Computed values

With r2SCAN with HSE06 band edges, we obtain for a P self-interstitial in CdSiP$_{2}$ chalcopyrite a zero-phonon line (ZPL) for electron capture at q = +1 of 1.17 eV and a lattice relaxation energy for electron capture by the +1 charge state of 1.15 eV.